DFT results

When the initial uptake of bis(cyclopentadienyl)cobalt after the inhibitor aniline (100 Pa; a full layer wherever it stays) on adsorbate-free Cu(111) against model SiOCH (methylated a-SiO2, 2.8 Si-bound CH3 and 1.4 OH per square nanometre) (precursor at 10 Pa) is calculated with transition-state theory on r2SCAN+rVV10 (no better than guessing on published processes) (remark: this method missed its lab check on sticking probabilities; first steps on ideal surfaces, not a film's selectivity; one patch of a glass that a learned potential made; the slab may have a lower form; this approach missed its lab check on selectivity; uptake on Cu(111) is rough; uptake on SiOCH is rough), the log10(R_Cu(111)/R_SiOCH) for uptake at 150 °C is -23.4, the log10(R_Cu(111)/R_SiOCH) for uptake at 250 °C is -19.2 and the log10(R_Cu(111)/R_SiOCH) for uptake at 350 °C is 4.8.